DFT results

* Rb2NaCdF6 in Fm-3m, no. 225: r2SCAN lightness in the CIE L*a*b* color space 52, a* (CIELAB colour) -18, b* (CIELAB color) -7, C* (CIELAB color) 20
* Sc6Sb2Te3Se in C2/m, no. 12: r2SCAN lightness in the CIE L*a*b* color space 63, a* (CIELAB colour) 0.00, b* (CIELAB color) -1, C* (CIELAB color) 1
* MgNb4Ru5 in P4/mmm, no. 123: r2SCAN lightness in the CIE L*a*b* color space 81, a* (CIELAB colour) -2, b* (CIELAB color) -2, C* (CIELAB color) 3
* Hf2Zr2Ni2In5 in P2/m, no. 10: r2SCAN lightness in the CIE L*a*b* color space 77, a* (CIELAB colour) 0.00, b* (CIELAB color) 1, C* (CIELAB color) 1
* TiH2Se2 in C2/m, no. 12: r2SCAN+rVV10 lightness in the CIE L*a*b* color space 57, a* (CIELAB colour) 18, b* (CIELAB color) 7, C* (CIELAB color) 20
* Y3Mg3PtCuZn in P-6, no. 174: r2SCAN lightness in the CIE L*a*b* color space 83, a* (CIELAB colour) -4, b* (CIELAB color) 5, C* (CIELAB color) 7
* CaAuAl in Pnma, no. 62: r2SCAN lightness in the CIE L*a*b* color space 77, a* (CIELAB colour) 3, b* (CIELAB color) -4, C* (CIELAB color) 5
* ordered PdIn0.25Al0.75 in R3, no. 146: r2SCAN lightness in the CIE L*a*b* color space 76, a* (CIELAB colour) 5, b* (CIELAB color) -1, C* (CIELAB color) 5
* CaPd2Al in Pmmn, no. 59: r2SCAN lightness in the CIE L*a*b* color space 83, a* (CIELAB colour) 3, b* (CIELAB color) 12, C* (CIELAB color) 13
* NiPd2Se6 in C2/m, no. 12: r2SCAN+rVV10 lightness in the CIE L*a*b* color space 79, a* (CIELAB colour) -1, b* (CIELAB color) 0.00, C* (CIELAB color) 1
* ZrTiRh in P4/nmm, no. 129: r2SCAN lightness in the CIE L*a*b* color space 82, a* (CIELAB colour) 1, b* (CIELAB color) 9, C* (CIELAB color) 9
* Cu2PdIn in F-43m, no. 216: r2SCAN lightness in the CIE L*a*b* color space 84, a* (CIELAB colour) 2, b* (CIELAB color) 20, C* (CIELAB color) 20